Relaxed structures from a DFT study of these cases:
- tetrakis(ethylmethylamido)hafnium adsorbed on amorphous InGaZnO4 with 6.9 OH per nm²
- the reaction O-H* + Hf(NEtMe)4 → O-Hf(NEtMe)3* + HNEtMe (Hf(NEtMe)4 = tetrakis(ethylmethylamido)hafnium) on amorphous InGaZnO4 with 6.9 OH per nm²
- the reaction Hf(NEtMe)4 → Hf(NEtMe)3* + NEtMe* (Hf(NEtMe)4 = tetrakis(ethylmethylamido)hafnium) on amorphous InGaZnO4 with 6.9 OH per nm²

They can include metastable forms and reference structures, such as a clean host or a free molecule. Learned potentials proposed many of the starting structures, and made any amorphous part.

A slab (C12Ga24H60HfIn24N4O110Zn24), relaxed in r2SCAN+rVV10 with the first 98 atoms held:
259
Lattice="15.4868 0 0 -0.1021 15.0352 0 0 0 35" pbc="T T F"
H 13.029 4.179 6.038
H 4.184 5.554 6
H 5.234 11.696 6.038
H 11.877 13.072 6
O 13.683 4.069 6.732
H 7.177 4.803 6.737
O 5.889 11.587 6.732
H 14.87 12.321 6.737
O 13.054 0.759 7.05
O 4.207 5.426 6.95
O 5.259 8.277 7.05
O 11.899 12.943 6.95
H 0.749 6.621 7.134
H 8.441 14.138 7.134
O 7.815 4.482 7.381
O 0.02 12 7.381
H 9.416 5.014 7.561
H 1.622 12.532 7.561
Zn 7.619 2.545 7.902
Zn 15.311 10.063 7.902
O 5.814 2.281 8.016
Zn 14.177 5.475 8.03
O 0.263 6.619 7.963
O 13.507 9.799 8.016
Zn 6.383 12.993 8.03
O 7.955 14.137 7.963
In 13.474 2.422 8.124
Zn 4.81 3.884 8.088
Ga 4.793 6.894 8.071
In 5.679 9.94 8.124
Zn 12.502 11.401 8.088
Ga 12.486 14.412 8.071
O 10.194 4.968 8.162
O 2.399 12.485 8.162
O 9.234 1.816 8.442
O 1.44 9.334 8.442
O 5.685 5.521 9.051
O 12.799 6.346 9.114
O 13.377 13.039 9.051
O 5.005 13.863 9.114
O 3.44 1.095 9.243
Ga 9.948 3.357 9.173
Zn 7.566 5.383 9.236
O 11.132 8.613 9.243
Ga 2.154 10.875 9.173
Zn 15.258 12.901 9.236
O 14.334 3.949 9.269
O 6.54 11.467 9.269
O 11.721 3.012 9.376
O 3.424 4.023 9.447
H 2.582 4.517 9.396
In 10.544 6.698 9.402
O 3.55 7.158 9.45
O 3.927 10.53 9.376
O 11.116 11.54 9.447
H 10.275 12.035 9.396
In 2.75 14.216 9.402
O 11.243 14.676 9.45
In 5.529 0.868 9.578
In 1.426 7.387 9.645
In 13.221 8.385 9.578
In 9.118 14.905 9.645
O 13.868 1.059 9.787
O 6.073 8.577 9.787
O 8.496 6.919 9.881
O 0.701 14.436 9.881
O 8.463 3.826 10.243
O 0.668 11.343 10.243
O 7.379 0.467 10.582
In 12.734 4.636 10.6
O 1.461 5.46 10.619
O 15.071 7.985 10.582
In 4.939 12.154 10.6
O 9.153 12.978 10.619
Ga 15.463 0.855 10.681
O 1.015 2.371 10.734
Zn 0.083 4.048 10.749
Ga 7.668 8.372 10.681
O 8.707 9.889 10.734
Zn 7.775 11.566 10.749
In 12.019 1.399 10.783
In 4.501 5.53 10.838
In 4.225 8.917 10.783
In 12.194 13.047 10.838
In 3.087 2.375 10.89
In 10.779 9.893 10.89
O 10.985 5.633 11.12
O 3.19 13.151 11.12
O 5.166 2.21 11.183
O 12.858 9.728 11.183
O 9.916 1.225 11.385
Zn 8.12 2.108 11.381
O 2.121 8.743 11.385
Zn 0.326 9.626 11.381
Zn 7.973 4.783 11.968
O 14.294 5.046 11.964
Zn 0.179 12.3 11.968
O 6.499 12.564 11.964
O 6.316 5.738 11.875
O 14.006 13.257 11.87
O 12.481 2.998 11.969
O 4.687 10.525 11.977
O 10.423 8.137 12.1
O 2.758 0.627 12.191
O 3.538 4.276 12.208
O 11.237 11.804 12.204
Zn 14.946 6.877 12.294
Zn 7.149 14.382 12.273
Ga 1.909 5.071 12.434
O 4.297 7.417 12.432
Ga 9.61 12.589 12.426
O 15.117 0.819 12.531
O 7.31 8.382 12.523
O 11.967 14.93 12.457
O 7.459 2.976 12.903
Ga 10.602 6.363 12.861
O 15.132 10.512 12.902
Ga 2.842 13.886 12.88
Ga 10.346 0.493 13.046
Ga 6.096 7.11 13.08
Ga 2.575 7.994 13.085
Ga 13.757 14.618 13.089
O 0.915 3.701 13.187
O 1.345 6.641 13.213
O 8.63 11.242 13.224
O 9.046 14.153 13.219
In 5.439 2.299 13.286
O 9.221 5.142 13.32
In 13.084 9.856 13.287
O 1.43 12.687 13.311
In 1.454 1.61 13.505
In 9.172 9.147 13.452
In 13.271 3.878 13.599
In 5.472 11.405 13.608
O 6.325 0.359 13.674
O 13.953 7.896 13.656
O 12.046 5.619 13.87
O 4.281 13.187 13.913
Zn 1.12 10.846 14.146
O 10.157 1.865 14.211
Zn 8.929 3.348 14.17
O 2.419 9.465 14.165
O 9.801 7.341 14.448
O 11.181 9.819 14.468
O 3.535 2.225 14.554
O 1.925 14.853 14.59
Ga 13.357 6.567 14.748
O 5.529 3.842 14.815
O 6.677 6.954 14.824
O 13.169 11.415 14.831
Ga 5.657 14.077 14.804
O 14.239 14.388 14.844
O 13.046 2.316 14.992
Ga 0.575 4.103 14.992
O 14.476 5.045 15.003
Ga 8.331 11.635 15.03
O 6.699 12.507 15.008
Zn 0.577 13.569 14.988
O 5.26 9.905 15.074
H 8.429 0.004 15.197
Zn 8.518 6.086 15.194
H 6.387 3.945 15.284
H 14.015 11.529 15.305
O 0.634 2.292 15.423
O 3.719 7.409 15.417
O 2.195 4.723 15.54
O 8.392 9.809 15.457
Ga 11.385 1.822 15.601
Ga 3.622 9.247 15.555
O 8.109 4.232 15.736
Zn 6.767 8.87 15.724
O 0.362 11.763 15.726
O 9.918 12.304 15.688
Zn 14.524 1.328 15.756
Ga 3.879 3.718 15.755
Ga 11.549 11.241 15.811
O 11.376 15.028 15.885
In 2.967 0.778 16.144
In 10.581 8.302 16.08
O 8.336 14.764 16.122
Zn 5.447 6.456 16.218
O 12.529 7.249 16.277
O 4.84 14.827 16.316
Zn 13.044 14.024 16.423
H 8.62 3.951 16.509
Ga 2.726 6.237 16.47
H 0.829 11.529 16.536
Ga 9.97 14.002 16.509
H 5.559 0.358 16.797
O 10.608 2.968 16.779
H 13.096 7.828 16.801
O 4.246 5.204 16.938
O 9.195 7.007 17.003
H 11.236 3.607 17.127
O 2.801 9.881 17.054
O 11.456 9.854 17.089
O 3.781 2.438 17.196
O 12.068 12.557 17.183
O 6.346 7.843 17.34
O 14.198 0.348 17.383
O 1.53 14.875 17.417
O 1.501 7.013 17.511
H 8.467 7.372 17.524
H 1.721 7.949 17.61
H 3.375 10.434 17.589
H 15.097 0.088 17.65
H 3.46 2.805 18.025
H 14.184 11.691 18.049
H 9.478 0.948 18.121
H 5.838 8.233 18.056
H 11.434 10.165 18.094
H 12.023 0.823 18.299
H 8.583 12.319 18.272
H 15.294 13.051 18.263
H 1.894 14.599 18.263
H 7.791 13.884 18.419
N 9.926 13.948 18.473
C 14.663 12.323 18.8
C 8.635 13.287 18.781
C 9.981 0.352 18.892
H 9.334 10.526 19.138
C 11.364 0.905 19.164
Hf 11.691 12.632 19.265
H 11.3 1.962 19.424
H 10.032 8.952 19.444
H 15.335 11.681 19.386
N 11.387 10.549 19.53
H 12.355 8.669 19.612
N 13.666 12.979 19.63
H 9.365 0.44 19.789
C 10.047 10.001 19.784
H 13.419 10.072 19.808
H 8.516 13.114 19.854
H 14.705 14.775 19.944
H 11.838 0.379 19.997
C 12.433 9.673 20.054
C 14.255 13.958 20.531
H 0.72 13.07 20.955
H 12.384 9.559 21.142
H 13.449 14.406 21.116
C 9.559 10.07 21.224
N 11.078 13.161 21.204
H 9.353 14.331 21.219
H 8.576 9.6 21.306
C 15.309 13.395 21.483
H 9.481 11.107 21.551
H 12.583 11.747 21.687
H 10.232 9.545 21.903
C 10.091 13.947 21.919
H 14.918 12.542 22.041
H 11.28 0.789 22.087
C 11.879 12.42 22.177
H 0.123 14.162 22.199
H 9.535 13.289 22.612
C 10.744 0.088 22.728
H 11.241 11.813 22.838
H 12.479 13.08 22.818
H 9.925 0.627 23.21
H 11.322 14.794 23.514

A slab (C12Ga24H60HfIn24N4O110Zn24), relaxed in r2SCAN+rVV10 with the first 98 atoms held:
259
Lattice="15.4868 0 0 -0.1021 15.0352 0 0 0 35" pbc="T T F"
H 13.029 4.179 6.038
H 4.184 5.554 6
H 5.234 11.696 6.038
H 11.877 13.072 6
O 13.683 4.069 6.732
H 7.177 4.803 6.737
O 5.889 11.587 6.732
H 14.87 12.321 6.737
O 13.054 0.759 7.05
O 4.207 5.426 6.95
O 5.259 8.277 7.05
O 11.899 12.943 6.95
H 0.749 6.621 7.134
H 8.441 14.138 7.134
O 7.815 4.482 7.381
O 0.02 12 7.381
H 9.416 5.014 7.561
H 1.622 12.532 7.561
Zn 7.619 2.545 7.902
Zn 15.311 10.063 7.902
O 5.814 2.281 8.016
Zn 14.177 5.475 8.03
O 0.263 6.619 7.963
O 13.507 9.799 8.016
Zn 6.383 12.993 8.03
O 7.955 14.137 7.963
In 13.474 2.422 8.124
Zn 4.81 3.884 8.088
Ga 4.793 6.894 8.071
In 5.679 9.94 8.124
Zn 12.502 11.401 8.088
Ga 12.486 14.412 8.071
O 10.194 4.968 8.162
O 2.399 12.485 8.162
O 9.234 1.816 8.442
O 1.44 9.334 8.442
O 5.685 5.521 9.051
O 12.799 6.346 9.114
O 13.377 13.039 9.051
O 5.005 13.863 9.114
O 3.44 1.095 9.243
Ga 9.948 3.357 9.173
Zn 7.566 5.383 9.236
O 11.132 8.613 9.243
Ga 2.154 10.875 9.173
Zn 15.258 12.901 9.236
O 14.334 3.949 9.269
O 6.54 11.467 9.269
O 11.721 3.012 9.376
O 3.424 4.023 9.447
H 2.582 4.517 9.396
In 10.544 6.698 9.402
O 3.55 7.158 9.45
O 3.927 10.53 9.376
O 11.116 11.54 9.447
H 10.275 12.035 9.396
In 2.75 14.216 9.402
O 11.243 14.676 9.45
In 5.529 0.868 9.578
In 1.426 7.387 9.645
In 13.221 8.385 9.578
In 9.118 14.905 9.645
O 13.868 1.059 9.787
O 6.073 8.577 9.787
O 8.496 6.919 9.881
O 0.701 14.436 9.881
O 8.463 3.826 10.243
O 0.668 11.343 10.243
O 7.379 0.467 10.582
In 12.734 4.636 10.6
O 1.461 5.46 10.619
O 15.071 7.985 10.582
In 4.939 12.154 10.6
O 9.153 12.978 10.619
Ga 15.463 0.855 10.681
O 1.015 2.371 10.734
Zn 0.083 4.048 10.749
Ga 7.668 8.372 10.681
O 8.707 9.889 10.734
Zn 7.775 11.566 10.749
In 12.019 1.399 10.783
In 4.501 5.53 10.838
In 4.225 8.917 10.783
In 12.194 13.047 10.838
In 3.087 2.375 10.89
In 10.779 9.893 10.89
O 10.985 5.633 11.12
O 3.19 13.151 11.12
O 5.166 2.21 11.183
O 12.858 9.728 11.183
O 9.916 1.225 11.385
Zn 8.12 2.108 11.381
O 2.121 8.743 11.385
Zn 0.326 9.626 11.381
Zn 7.973 4.783 11.968
O 14.294 5.046 11.964
Zn 0.179 12.3 11.968
O 6.499 12.564 11.964
O 6.328 5.731 11.827
O 14.006 13.25 11.877
O 12.476 3.009 11.982
O 4.723 10.515 11.972
O 2.747 0.637 12.117
O 3.532 4.288 12.221
O 11.236 11.787 12.201
Zn 14.951 6.888 12.319
O 10.412 8.149 12.253
Zn 7.165 14.383 12.282
Ga 1.907 5.095 12.434
O 4.298 7.404 12.379
Ga 9.61 12.578 12.428
O 11.992 14.926 12.433
O 15.104 0.85 12.522
O 7.305 8.338 12.522
Ga 10.64 6.373 12.836
O 7.452 3.004 12.885
O 15.147 10.501 12.908
Ga 2.817 13.897 12.864
Ga 10.376 0.469 13.07
Ga 6.06 7.083 13.061
Ga 13.789 14.616 13.085
O 0.881 3.725 13.17
O 1.337 6.666 13.213
Ga 2.615 8.004 13.155
O 8.591 11.216 13.172
O 9.044 14.154 13.202
In 5.424 2.299 13.279
O 9.246 5.196 13.284
In 13.104 9.861 13.282
O 1.402 12.717 13.326
In 1.46 1.64 13.444
In 9.053 9.097 13.542
O 6.284 0.369 13.643
In 13.264 3.938 13.593
In 5.5 11.416 13.598
O 13.923 7.9 13.67
O 12.012 5.658 13.904
O 4.26 13.156 13.883
O 10.243 1.945 14.133
Zn 8.943 3.308 14.093
Zn 1.141 10.912 14.141
O 2.475 9.568 14.166
O 3.491 2.287 14.517
O 2.025 14.889 14.457
O 11.218 9.834 14.552
O 6.611 6.668 14.731
O 13.227 11.499 14.733
Ga 13.284 6.635 14.812
O 9.668 7.381 14.767
Ga 5.576 14.102 14.759
O 14.363 14.5 14.836
O 5.581 3.641 14.949
Zn 8.402 5.984 14.935
Ga 0.535 4.122 14.968
O 14.46 5.118 15.014
Ga 8.344 11.709 14.962
O 6.726 12.607 15.001
O 13.063 2.483 15.097
O 3.614 7.41 15.095
O 5.329 9.972 15.103
H 14.087 11.575 15.201
Zn 0.722 13.663 15.187
H 6.439 3.887 15.347
O 0.654 2.308 15.42
O 9.979 12.379 15.396
Ga 11.422 1.813 15.545
O 2.158 4.723 15.515
Ga 3.706 9.248 15.517
O 8.421 9.906 15.481
O 11.479 15.019 15.47
Zn 14.528 1.374 15.715
Ga 3.869 3.739 15.744
O 8.23 4.168 15.685
Ga 11.614 11.34 15.701
O 0.318 11.8 15.723
In 2.891 0.826 16.09
Zn 5.47 6.573 16.192
In 10.438 8.584 16.218
Ga 2.73 6.293 16.273
O 12.419 7.379 16.304
Zn 13.156 14.031 16.269
O 4.749 14.861 16.266
Zn 6.739 9.662 16.43
Ga 10.434 13.838 16.446
H 8.74 3.886 16.455
H 0.634 11.558 16.6
H 5.449 0.327 16.833
O 4.226 5.297 16.833
H 13 7.949 16.822
O 10.528 2.5 16.981
O 11.928 12.79 16.963
O 1.401 14.586 17.014
O 3.65 2.467 17.192
O 11.606 10.077 17.169
H 7.76 6.246 17.317
O 1.597 7.21 17.342
O 3.328 9.46 17.274
O 14.186 0.371 17.368
O 5.943 8.05 17.412
H 8.072 12.2 17.401
O 9.136 14.619 17.394
H 9.444 0.523 17.495
H 2.607 8.853 17.515
H 0.669 14.963 17.523
H 11.088 3.012 17.569
H 5.744 12.158 17.748
H 5.106 8.422 17.755
O 9.136 8.246 17.872
H 3.311 2.814 18.022
H 11.406 10.494 18.014
H 9.09 10.884 17.998
H 13.689 0.761 18.09
H 6.686 5.052 18.09
H 1.32 6.714 18.116
H 8.439 4.878 18.21
C 7.625 5.627 18.211
N 7.042 10.537 18.211
C 8.188 11.461 18.217
H 9.365 7.418 18.323
H 4.93 10.689 18.303
C 5.809 11.314 18.45
Hf 7.344 8.536 19.342
N 7.653 6.433 19.402
H 10.131 9.742 19.544
H 5.765 11.727 19.463
C 8.374 12.265 19.5
H 9.353 12.748 19.496
H 7.633 13.059 19.583
H 5.126 6.541 19.721
H 3.705 7.59 19.753
H 3.516 10.308 19.825
C 4.651 7.359 20.265
N 5.54 8.506 20.327
H 10.704 7.49 20.412
H 8.301 11.612 20.371
H 8.438 4.797 20.453
H 6.689 4.914 20.487
C 7.61 5.525 20.539
C 9.987 9.523 20.605
H 11.973 8.667 20.806
N 8.578 9.219 20.84
C 3.612 10.038 20.877
C 10.933 8.388 20.993
H 2.864 9.274 21.098
C 5.022 9.546 21.204
H 5.715 10.393 21.183
H 10.264 10.436 21.154
H 4.393 6.995 21.273
H 3.375 10.913 21.486
C 7.682 6.184 21.901
H 8.612 6.74 22.017
H 6.853 6.878 22.049
H 10.842 8.132 22.05
H 5.018 9.181 22.247
C 8.243 9.444 22.233
H 7.224 9.129 22.446
H 8.334 10.509 22.5
H 7.635 5.421 22.681
H 8.901 8.887 22.914

A slab (C12Ga24H60HfIn24N4O110Zn24), relaxed in r2SCAN+rVV10 with the first 98 atoms held:
259
Lattice="15.4868 0 0 -0.1021 15.0352 0 0 0 35" pbc="T T F"
H 13.029 4.179 6.038
H 4.184 5.554 6
H 5.234 11.696 6.038
H 11.877 13.072 6
O 13.683 4.069 6.732
H 7.177 4.803 6.737
O 5.889 11.587 6.732
H 14.87 12.321 6.737
O 13.054 0.759 7.05
O 4.207 5.426 6.95
O 5.259 8.277 7.05
O 11.899 12.943 6.95
H 0.749 6.621 7.134
H 8.441 14.138 7.134
O 7.815 4.482 7.381
O 0.02 12 7.381
H 9.416 5.014 7.561
H 1.622 12.532 7.561
Zn 7.619 2.545 7.902
Zn 15.311 10.063 7.902
O 5.814 2.281 8.016
Zn 14.177 5.475 8.03
O 0.263 6.619 7.963
O 13.507 9.799 8.016
Zn 6.383 12.993 8.03
O 7.955 14.137 7.963
In 13.474 2.422 8.124
Zn 4.81 3.884 8.088
Ga 4.793 6.894 8.071
In 5.679 9.94 8.124
Zn 12.502 11.401 8.088
Ga 12.486 14.412 8.071
O 10.194 4.968 8.162
O 2.399 12.485 8.162
O 9.234 1.816 8.442
O 1.44 9.334 8.442
O 5.685 5.521 9.051
O 12.799 6.346 9.114
O 13.377 13.039 9.051
O 5.005 13.863 9.114
O 3.44 1.095 9.243
Ga 9.948 3.357 9.173
Zn 7.566 5.383 9.236
O 11.132 8.613 9.243
Ga 2.154 10.875 9.173
Zn 15.258 12.901 9.236
O 14.334 3.949 9.269
O 6.54 11.467 9.269
O 11.721 3.012 9.376
O 3.424 4.023 9.447
H 2.582 4.517 9.396
In 10.544 6.698 9.402
O 3.55 7.158 9.45
O 3.927 10.53 9.376
O 11.116 11.54 9.447
H 10.275 12.035 9.396
In 2.75 14.216 9.402
O 11.243 14.676 9.45
In 5.529 0.868 9.578
In 1.426 7.387 9.645
In 13.221 8.385 9.578
In 9.118 14.905 9.645
O 13.868 1.059 9.787
O 6.073 8.577 9.787
O 8.496 6.919 9.881
O 0.701 14.436 9.881
O 8.463 3.826 10.243
O 0.668 11.343 10.243
O 7.379 0.467 10.582
In 12.734 4.636 10.6
O 1.461 5.46 10.619
O 15.071 7.985 10.582
In 4.939 12.154 10.6
O 9.153 12.978 10.619
Ga 15.463 0.855 10.681
O 1.015 2.371 10.734
Zn 0.083 4.048 10.749
Ga 7.668 8.372 10.681
O 8.707 9.889 10.734
Zn 7.775 11.566 10.749
In 12.019 1.399 10.783
In 4.501 5.53 10.838
In 4.225 8.917 10.783
In 12.194 13.047 10.838
In 3.087 2.375 10.89
In 10.779 9.893 10.89
O 10.985 5.633 11.12
O 3.19 13.151 11.12
O 5.166 2.21 11.183
O 12.858 9.728 11.183
O 9.916 1.225 11.385
Zn 8.12 2.108 11.381
O 2.121 8.743 11.385
Zn 0.326 9.626 11.381
Zn 7.973 4.783 11.968
O 14.294 5.046 11.964
Zn 0.179 12.3 11.968
O 6.499 12.564 11.964
O 6.32 5.742 11.871
O 13.998 13.236 11.89
O 12.487 2.998 11.972
O 4.647 10.54 11.976
O 10.421 8.144 12.105
O 2.705 0.582 12.223
O 3.538 4.329 12.189
O 11.235 11.787 12.211
Zn 7.225 14.352 12.223
Zn 14.957 6.871 12.292
Ga 1.9 5.067 12.44
O 4.306 7.445 12.413
Ga 9.608 12.571 12.44
O 11.981 14.938 12.427
O 15.164 0.828 12.541
O 7.296 8.395 12.515
Ga 2.857 13.874 12.849
O 7.396 3.011 12.891
Ga 10.583 6.373 12.852
O 15.189 10.518 12.922
Ga 13.78 14.658 13.037
Ga 10.36 0.481 13.093
Ga 6.084 7.122 13.059
Ga 2.584 7.986 13.117
O 0.88 3.707 13.175
O 1.329 6.649 13.209
O 8.585 11.209 13.19
O 9.056 14.138 13.213
In 5.438 2.229 13.283
O 9.205 5.154 13.331
In 13.129 9.861 13.273
O 1.419 12.746 13.327
In 9.139 9.13 13.431
O 6.33 0.315 13.53
In 1.565 1.629 13.648
In 13.217 3.927 13.598
O 13.953 7.914 13.643
In 5.469 11.391 13.597
O 12.01 5.664 13.875
O 4.253 13.155 13.92
O 10.127 1.952 14.154
O 3.522 2.445 14.19
Zn 8.839 3.353 14.168
Zn 1.171 10.87 14.185
O 2.447 9.448 14.271
O 9.792 7.357 14.457
O 11.205 9.799 14.519
Ga 13.311 6.625 14.749
Ga 5.635 14.119 14.708
O 6.716 6.882 14.773
O 13.212 11.378 14.827
O 14.291 14.498 14.809
O 2.015 14.901 14.816
Ga 0.497 4.161 14.95
O 14.413 5.107 15.001
O 5.327 9.815 14.987
Ga 8.246 11.587 14.995
O 6.667 12.54 15.023
Zn 0.604 13.622 14.992
O 12.926 2.457 15.076
Zn 8.543 6.062 15.181
O 3.722 7.224 15.197
H 14.085 11.526 15.255
O 11.315 14.96 15.405
O 0.52 2.362 15.45
O 5.655 2.77 15.474
Ga 3.755 9.04 15.531
O 8.382 9.771 15.456
O 9.846 12.255 15.517
Ga 11.304 1.771 15.56
O 2.119 4.632 15.562
Zn 14.418 1.407 15.676
Ga 3.806 3.44 15.734
Ga 11.532 11.26 15.731
O 0.344 11.821 15.699
H 6.424 3.286 15.777
O 8.16 4.218 15.8
Zn 6.799 8.77 15.752
H 5.451 1.049 15.978
O 5.11 0.13 16.11
Zn 5.514 6.293 16.132
In 10.519 8.369 16.088
Zn 13.026 14.001 16.157
O 12.482 7.356 16.266
H 3.907 12.68 16.251
Ga 2.807 6.093 16.385
Ga 10.334 13.772 16.457
In 2.965 0.194 16.649
H 8.676 3.931 16.566
O 4.339 4.975 16.697
H 0.559 11.731 16.657
H 1.988 2.481 16.797
H 13.071 7.854 16.844
O 11.864 12.744 16.92
O 2.922 2.277 17.01
O 9.167 7.052 17.004
O 10.483 2.373 17.067
H 4.879 11.47 17.059
O 11.351 9.974 17.187
C 4.101 12.216 17.226
O 13.991 0.371 17.292
O 6.179 7.76 17.294
O 3.529 9.102 17.344
H 3.16 11.719 17.503
O 0.97 14.506 17.537
O 9.103 14.484 17.527
H 0.077 14.912 17.512
H 9.373 0.394 17.638
H 11.038 2.955 17.592
O 1.767 6.879 17.601
H 8.498 7.342 17.634
H 14.03 11.361 17.585
H 5.428 8.184 17.736
H 0.464 9.722 17.725
H 3.657 9.972 17.725
H 2.154 7.747 17.79
H 11.018 10.357 18.003
H 5.413 13.751 17.964
H 13.549 0.758 18.052
H 14.329 13.008 18.159
C 4.505 13.225 18.277
C 14.471 11.951 18.4
N 3.406 14.172 18.487
N 0.406 11.652 18.569
C 0.632 10.214 18.7
H 1.684 10.044 18.936
H 4.771 0.742 19.116
H 4.733 12.723 19.223
H 13.873 11.751 19.297
Hf 1.44 13.314 19.292
H 0.585 1.284 19.377
H 14.207 9.476 19.443
C 3.913 0.159 19.472
H 3.094 0.862 19.653
C 15.256 9.508 19.742
H 3.355 10.995 19.757
H 0.112 8.479 19.864
H 14.498 1.107 20.149
C 0.091 0.907 20.278
N 0.21 14.512 20.364
H 4.082 14.723 20.423
H 15.317 10.015 20.708
C 3.333 11.333 20.802
N 2.474 12.502 20.902
H 4.375 11.602 21.052
H 13.773 14.007 21.093
H 15.019 12.766 21.315
C 14.836 13.846 21.326
H 0.401 2.761 21.354
C 0.589 1.694 21.488
H 3.575 9.292 21.477
H 1.897 9.852 21.467
H 1.664 1.551 21.622
C 2.925 10.148 21.673
C 2.573 13.105 22.22
H 2.036 14.054 22.243
H 0.089 1.38 22.405
H 15.01 14.183 22.356
H 3.621 13.304 22.496
H 3.005 10.388 22.734
H 2.152 12.468 23.01
